Simulation summary

Q: What does PBE give for cubic AsCoZr (space group F-43m, cubic)?
A: The hole effective mass m$_h$* harmonically averaged over directions is 1.233 mₑ, the shear modulus (VRH average) is 81.72 GPa, the E$_{Hill}$ is 208.0 GPa, the second-order elastic constant C$_{11}$ is 271.4 GPa and the second-order elastic constant C$_{12}$ is 92.94 GPa.

Task: estimate the LDA result for thortveitite-type O$_7$P$_2$Zn$_2$.
Answer: hole effective mass m$_h$* harmonically averaged over directions 1.399 mₑ

Q: What does PBEsol give for orthorhombic Ba$_2$F$_{12}$TaY (space group C222, orthorhombic) (+1% uniaxial strain along [010]) (remark: doubtful: the differences between the cells may be largely numerical noise or rounding)?
A: The hole effective mass m$_h$* harmonically averaged over directions is 5.545 mₑ.

Q: What does PBEsol give for cubic F$_3$Sc (remark: doubtful)?
A: The hole effective mass m$_h$* harmonically averaged over directions is 3.358 mₑ.

Q: What does r²SCAN give for monoclinic AlCuO$_8$W$_2$ (space group C2/c, monoclinic)?
A: The hole effective mass m$_h$* harmonically averaged over directions is 2.701 mₑ.

Q: What does LDA+U give for CuScSn2O6 (space group R3) (remark: doubtful)?
A: The hole effective mass m$_h$* harmonically averaged over directions is 2.348 mₑ.

Task: estimate the LDA result for monoclinic ordered W$_{0.5}$Mo$_{0.5}$O$_2$ (space group Cm, monoclinic).
Answer: hole effective mass m$_h$* harmonically averaged over directions 0.421 mₑ

Task: estimate the r2SCAN+D3(BJ) result for W2Mo2S3Se5 (space group Cm) (-1% biaxial strain in the (100) plane).
Answer: hole effective mass m$_h$* harmonically averaged over directions 0.875 mₑ, total energy per atom referenced to zero strain 3.335 meV atom⁻¹ and average in-plane stress (tensile positive) -2.656 GPa

Q: What does LDA give for a 2D slab of Br$_2$Cd?
A: The hole effective mass m$_h$* harmonically averaged over directions is 0.760 mₑ.

Experimentally, unstrained Bi2Se3 (R-3m) has a hole mass of 0.12 m_e.
Task: estimate the LDA result for orthorhombic Bi$_2$Se$_3$ (space group Pnma, orthorhombic) (-4.5% biaxial strain in the (010) plane) (remark: doubtful).
Answer: hole effective mass m$_h$* harmonically averaged over directions 0.374 mₑ

Task: estimate the PBE result for Rb2Te (space group P63/mmc) (at 1.5 GPa).
Answer: hole effective mass m$_h$* harmonically averaged over directions 0.428 mₑ

Q: What does PBEsol give for monoclinic AlGa$_5$P$_6$ (space group Cm, monoclinic) (+4.5% biaxial strain in the (001) plane)?
A: The hole effective mass m$_h$* harmonically averaged over directions is 0.275 mₑ, the total energy per atom referenced to zero strain is 37.04 meV atom⁻¹ and the average in-plane stress (tensile positive) is 6.288 GPa.

Task: estimate the PBEsol result for cubic AuCa$_2$N (space group Fm-3m, cubic) (at 2.5 GPa) (remark: doubtful: the gap is so narrow that the bands may be inverted).
Answer: hole effective mass m$_h$* harmonically averaged over directions 0.227 mₑ

Task: estimate the PBEsol result for tetragonal BiNaO$_6$Ti$_2$ (space group P4mm, tetragonal) (remark: doubtful).
Answer: hole effective mass m$_h$* harmonically averaged over directions 0.525 mₑ

Task: estimate the PBE+D3 result for monoclinic CaGa$_4$O$_7$ (space group C2/c, monoclinic) (+1% biaxial strain in the (001) plane) (remark: doubtful).
Answer: hole effective mass m$_h$* harmonically averaged over directions 1.739 mₑ

Q: What does optB88-vdW give for trigonal ordered In$_{0.25}$Ga$_{0.75}$Se$_{0.75}$S$_{0.25}$ (space group P3m1, trigonal) (-1% biaxial strain in the (0001) plane)?
A: The hole effective mass m$_h$* harmonically averaged over directions is 0.243 mₑ.